- ordered Sr0.5Ca1.5Ge in Pmc21: PET-OMat-S (machine-learned potential) lowest ω_opt(Γ) (< 0 if imaginary) 68.91 cm-1
- La2Pd6Zn in P-3m1: PET-OMAD-S (machine-learned potential) lowest ω_opt(Γ) (< 0 if imaginary) 65.82 cm-1
- Ta2Ti3C5 in Immm: PBEsol lowest ω_opt(Γ) (< 0 if imaginary) 113.6 cm-1
- CrRh in Cmmm: PBEsol lowest ω_opt(Γ) (< 0 if imaginary) 113.3 cm-1
- MgHf5Ir6 in Immm: PBEsol lowest ω_opt(Γ) (< 0 if imaginary) 46.71 cm-1
- Co7Ga3 in C2/m: SevenNet-l3i5 (machine-learned potential) lowest ω_opt(Γ) (< 0 if imaginary) 90.18 cm-1
- ScZrRuIn in P4mm: PBEsol lowest ω_opt(Γ) (< 0 if imaginary) 106.3 cm-1
- Ta2Co3Cu3 in Cm: PBEsol lowest ω_opt(Γ) (< 0 if imaginary) 101.4 cm-1